Calculated properties

PtRu3 (space group Pm-3m) | PET-OMat-S (machine-learned potential) | lowest optical phonon at the zone centre (negative if imaginary) 111.9 cm⁻¹
ordered SrTe0.25Se0.75 (space group R-3m) | r2SCAN+D4 | lowest optical phonon at the zone centre (negative if imaginary) 57.78 cm⁻¹ | mean electronic relative permittivity 4.909 | long-wavelength refractive index (mean over directions) 2.216 | birefringence (extraordinary less ordinary index) -0.007
BaTaN2 (space group R-3m) | DFT (r2SCAN) | lowest optical phonon at the zone centre (negative if imaginary) 58.33 cm⁻¹
LuO2 (space group P-1), on the lattice of LaO2 | DFT (r2SCAN) (remark: doubtful: a control may not isolate what it is meant to, or may not be quite as described) | lowest optical phonon at the zone centre (negative if imaginary) -95.93 cm⁻¹
LaCu2Ga3 (space group P6/mmm), (10-10) plane strained biaxially by -1.6% | DFT (r2SCAN) | lowest optical phonon at the zone centre (negative if imaginary) 87.94 cm⁻¹
HgBe3S3Se (space group R3m) | DFT (PBEsol) | lowest optical phonon at the zone centre (negative if imaginary) 35.98 cm⁻¹
VNi2Sn (space group Fm-3m), on the lattice of NbNi2Sn | DFT (PBEsol) | lowest optical phonon at the zone centre (negative if imaginary) 79.13 cm⁻¹
HfAl2Mn3 (space group P4/mmm), +5.4% [100]/[001] shear strain | hybrid DFT (HSE06) | lowest optical phonon at the zone centre (negative if imaginary) 101.4 cm⁻¹
ordered NaAl0.5Ga0.5S2 (space group I-4) | r2SCAN+D3(BJ) | lowest optical phonon at the zone centre (negative if imaginary) 95.07 cm⁻¹ | mean electronic relative permittivity 4.072 | long-wavelength refractive index (mean over directions) 2.018 | birefringence (extraordinary less ordinary index) -0.009
ordered Sn0.25Ge0.5Si0.25O2 (space group Cmmm) | DFT (r2SCAN) | lowest optical phonon at the zone centre (negative if imaginary) 163.4 cm⁻¹ | mean lattice thermal conductivity at 300 K 23.02 W/(m K) | mean lattice thermal conductivity at 300 K with a single isotope of each element 23.82 W/(m K)
ordered TaTiGe0.5Si0.5 (space group P4mm), +0.75% [110]/[001] shear strain | DFT (PBEsol) | lowest optical phonon at the zone centre (negative if imaginary) 83.08 cm⁻¹
Ca2Pt3Sn (space group R-3m) | SevenNet-l3i5 (machine-learned potential) | lowest optical phonon at the zone centre (negative if imaginary) 43.66 cm⁻¹
BaCoPtP2 (space group I-4m2) | DFT (r2SCAN) | lowest optical phonon at the zone centre (negative if imaginary) 77.51 cm⁻¹
B2NP (space group P-4m2), -3% biaxial strain in the (110) plane | GFN1-xTB (tight binding) | lowest optical phonon at the zone centre (negative if imaginary) 229.5 cm⁻¹
TiIrRhIn (space group I-4m2), +1% biaxial strain in the (001) plane | optB88-vdW | lowest optical phonon at the zone centre (negative if imaginary) 125.3 cm⁻¹
RhPt2Sn (space group P4/mmm) | PET-OMat-S (machine-learned potential) | lowest optical phonon at the zone centre (negative if imaginary) 86.26 cm⁻¹
MnPd5 (space group Cmmm) | DFT (r2SCAN) | lowest optical phonon at the zone centre (negative if imaginary) 119.5 cm⁻¹
Hf2NSe (space group R3m) | MACE-MPA-0 (machine-learned potential) | lowest optical phonon at the zone centre (negative if imaginary) 102.1 cm⁻¹
ordered In0.25Al0.75P0.75As0.25 (space group P3m1), constrained to the InGa3P3As lattice | hybrid DFT (HSE06) | lowest optical phonon at the zone centre (negative if imaginary) 58.93 cm⁻¹
1T-SnSe2 (space group P-3m1) | DFT-LDA | lowest optical phonon at the zone centre (negative if imaginary) 127.8 cm⁻¹
NiAu2CuSn2 (space group Immm), uniaxial strain ε = +2.25% along [001] | PET-OMat-S (machine-learned potential) | lowest optical phonon at the zone centre (negative if imaginary) 48.39 cm⁻¹
CuBiSe2 (space group R3m) | PET-OMat-S (machine-learned potential) | lowest optical phonon at the zone centre (negative if imaginary) 43.46 cm⁻¹
Mo3Cu2 (space group I4/mmm) | SevenNet-l3i5 (machine-learned potential) (remark: doubtful: it relaxed to a cell whose proportions differ from the given one's by over 8%) | lowest optical phonon at the zone centre (negative if imaginary) 107.4 cm⁻¹
α-PbO2-type SnO2 | MACE-MPA-0 (machine-learned potential) | lowest optical phonon at the zone centre (negative if imaginary) 133.3 cm⁻¹